Task: estimate the r2SCAN+rVV10 result for a (100)-oriented HgTe2 surface (Pa-3).
Answer: work function 4.73 eV

Task: estimate the DFT (r2SCAN) result for Ag3IO6 (C2/m).
Answer: calculated band gap 0.00 eV